Simulation summary

a-SiOₓ (x = 1.75, Si40O70 model), reaction Si-O + HBr → Si-Br + H-O of one molecule with one Si-O bond, for one representative 1.63 Å Si–O bond, attacked Si coordinated by 4 O, leaving O by 2 Si, Si–O–Si angle 137°; transition-state theory on r²SCAN+rVV10 (remark: not checked against measurements; the glass is a bond-switching model; rough, as the saddle's unstable mode wasn't resolved; no tunnelling or back reaction); log10 of the pre-exponential factor in s⁻¹ at 25 °C, including the zero-point contribution 11.0; base-10 logarithm of the unimolecular rate constant in s⁻¹ for reaction of the pre-reactive complex at 400 °C -1.1; log10 per-bond rate (s⁻¹, equilibrated with 1 bar of gas, 400 °C) -7.4; log10 of the pre-exponential factor in s⁻¹ at 400 °C, including the zero-point contribution 11.4; base-10 logarithm of the unimolecular rate constant in s⁻¹ for reaction of the pre-reactive complex at 900 °C 4.3; log10 per-bond rate (s⁻¹, equilibrated with 1 bar of gas, 900 °C) -2.1
osmium (Os) (space group P6_3/mmc), Mn diffusion by exchange with a vacancy, replacing osmium, with an osmium-site vacancy as its partner; DFT (r2SCAN) (remark: not checked against measurements); migration barrier within the (001) plane 3.01 eV; upper bound on the barrier to 3D long-range migration, Em 3.14 eV; highest transition-state energy among the impurity hops, referenced to the ground-state impurity–vacancy complex 1.41 eV; vacancy–solute binding energy, positive for attraction 0.13 eV
reaction Hf(N(CH3)2)3Cp(g) + 6 SiH2Cl2(g) → HfSi(s) + 2 SiHCl3(g) + 3 SiCl2(g) + 4 C2H4(g) + 3 HCN(g) + 7 H2(g); rev-vdW-DF2 (remark: this method missed its lab check, putting depositions too far uphill); electronic contribution to the reaction energy 12.24 eV; Gibbs free energy change at 200 °C for gaseous reactants and products each at 1 bar 2.95 eV; Gibbs free energy change at 300 °C for gaseous reactants and products each at 1 bar 1.28 eV; Gibbs free energy change at 400 °C for gaseous reactants and products each at 1 bar -0.40 eV
H-passivated Si(110) (one H per top Si atom) in which 9.6 H/nm² have been swapped for I, removal of one surface atom as SiI2(g), 1.25 nm² supercell; HSE06//r²SCAN+rVV10 (remark: not checked against measurements; a rebuilt layer, which a real surface needn't reach; an upper bound); ΔE_removal at the most favorable site found, with any ligands drawn from the surface 2.28 eV
aluminum (Al) (space group Fm-3m), randomly distributed substitutional Ru on Al sites, 2.9 for every 100 atomic sites of the perfect crystal; DFT (PBEsol); typical Ru–Ru nearest-neighbor distance 4.38 Å; typical interatomic distance from ruthenium to the closest aluminum atom 2.70 Å; typical Al–Al nearest-neighbor distance 2.79 Å
β-Si3N4(0001) functionalized with 6.0 NH2 and 6.0 NH per square nanometer, reaction Ga-N-H* + BCl3 → Ga-N-BCl2* + HCl (next cycle's ligand exchange; following N-H* + GaMe3 → N-GaMe2* + CH4 and then N-GaMe2* + NH3 → N-GaMe(NH2)* + CH4 and then N-GaMe(NH2)* + NH3 → N-Ga(NH2)2* + CH4; the grafted Ga is bonded to one N and one NH2 of the surface), cell area 1.50 nm²; rev-vdW-DF2//r²SCAN+rVV10 (remark: not checked against measurements); ΔE_ads of the pre-reaction complex (negative when bound) -2.10 eV; ΔE_rxn (separated reactants → separated products) -0.67 eV; reaction energy from separated reactants to separated products at the most favorable site found -0.88 eV; reaction energy from isolated reactants to adsorbed products (before desorption) -1.26 eV; E_des of the gas-phase product 0.59 eV
cubic boron arsenide (space group F-43m), Be–Si complex (BeB–SiB), charge 0, atom: As with 2 B at 2.04 Å, 1 Be at 2.13 Å and 1 Si at 2.26 Å, 2.1 Å from the defect; HSE06 ΔSCF on r²SCAN geometries (remark: such values missed their lab check; one k-point can split like atoms by about 0.3 eV); As 3d binding energy shift with respect to the pristine bulk -0.36 eV
antiparallel MgCl2/HfS2 heterobilayer with AbC AcB stacking (MgCl2 on top), stacking sequence read from the bottom up, capital letters denote anions, lattice-matched by strain; DFT-LDA (remark: not checked against measurements); absolute VBM position (referenced to the vacuum above) -6.287 eV; conduction-band minimum (CBM) measured from the upper-surface vacuum level -5.329 eV
reaction Ir(MeCp)(chd)* + O* → Ir(cyclo[CH2CHCHCHCHCH])(MeCp)* + OH* on Ir(111), chd: 1,3-cyclohexadiene; harmonic transition-state theory on r²SCAN+rVV10//rev-vdW-DF2 (remark: the same calculation in rev-vdW-DF2 missed its lab check on barriers; an adsorbate's ring lies on the surface, and has nearly left its metal); log10 of the reverse rate constant in s⁻¹ at 300 °C, per site at unit coverages -22.4
amorphous indium gallium zinc oxide with an atomic ratio of In:Ga:Zn = 5:1:6, H atom (neighbours Ga at 1.62 Å (which has 3 O), In at 2.26 Å (4 O); nearest O at 2.62 and 2.67 Å) at an O vacancy holding one H (charge +1; as H on metal; the missing O was bonded to 3 In and 1 Ga; nearest metals Ga at 1.7 Å, In at 2.4 Å, In at 2.4 Å, In at 2.8 Å and Zn at 3.5 Å); DFT (r2SCAN) (remark: such values missed their lab check, which had only other elements; a learned potential made the glass); ²H C_Q 0.070 MHz; η (EFG) 0.11
m-hafnium oxide, N–Zr complex (NO–ZrHf), charge +2, spin 1/2, on the O site with 3 Hf at a mean 2.08 Å, about C1 symmetry, nucleus: O with 3 Hf at 2.05 to 2.11 Å, 2.69 Å from the atom with the most spin; hybrid DFT (HSE06); p-projected spin magnetization within the atom's PAW sphere 0.024 electrons
Al_Si at the Σ9 (221)[1-10] STGB in fluorite-type CoSi2, GB solute coverage = 0.79 atoms nm⁻²; DFT (r2SCAN); minimum Al–Co separation 2.42 Å; minimum Al–Si separation 2.65 Å; Bader charge of the Al solute 2.11 e; change in grain boundary normal expansion with respect to the clean boundary 0.02 Å
amorphous oxide of In and Zn in the atomic ratio 5:1, O atom (neighbours Zn at 1.97 Å (which has 4 O), In at 2.10 Å (5 O), Zn at 2.10 Å (4 O), In at 2.33 Å (6 O); 1.61 Å from the defect) at an O vacancy (charge +2; the missing O was bonded to 1 In and 2 Zn; nearest metals Zn at 2.0 Å, Zn at 2.1 Å, In at 2.3 Å, Zn at 3.2 Å and In at 3.6 Å), broadening of 1 eV, energy axis shifted so the ZnO peak matches experiment; r²SCAN with half a core hole (remark: such values missed their lab check; a learned potential made the glass); X-ray absorption onset E_onset at the O K edge (0.25 Mb criterion) 531.20 eV; O K-edge XAS centroid (528–548 eV) 538.44 eV; O K-edge XAS peak position (1st of 3 peaks) 533.3 eV; energy of the 2nd of 3 maxima in the oxygen K-edge X-ray absorption spectrum 536.3 eV; energy of the 3rd of 3 peaks in the O K-edge XAS spectrum 541.2 eV
one Sc atom filling a single Mo vacancy 4.1 Å beneath the Si-terminated (110) facet of Mo3Si; rev-vdW-DF2; signed vertical distance of Sc above the clean slab's top atoms -4.06 Å; off-center displacement of Sc 0.03 Å; Sc–Mo NN distance 2.48 Å; Sc–Si NN distance 2.74 Å; QTAIM charge of Sc 1.17 e; maximum host-atom displacement Δr_max 0.06 Å
tantalum nitride (TaN) (space group P-6m2), Y diffusion by exchange with a vacancy, replacing tantalum, with a tantalum-site vacancy as its partner; DFT (r2SCAN); net atomic charge of Y from Bader analysis, lowest-energy state 1.71 e; m_Y, lowest-energy state 0 Bohr magnetons; ground-state relaxation volume 1.8 Å^3; nearest yttrium-nitrogen separation in the lowest-energy state 2.26 Å; nearest yttrium-tantalum separation in the lowest-energy state 2.87 Å
hydroxylated α-Al2O3(1-102) slab with a terminal OH density of 4.1 nm⁻² and a bridging OH density of 4.1 nm⁻², etch step *Al + *OH + HF(g) + H2O(g) → *Al-F + H2O(g) + H2O(g) (HF turning OH into H2O, with H2O as the proton's relay), cell area 1.22 nm²; r²SCAN+rVV10; vacuum-referenced highest occupied eigenvalue of the slab prior to the step -6.54 eV; lowest unoccupied level of the slab relative to the vacuum level before reaction -1.35 eV; top of the slab's occupied states relative to vacuum at the end of the step, with any evolved gas removed -6.80 eV; lowest unoccupied energy level of the slab relative to vacuum after the reaction step and removal of any gaseous product -1.60 eV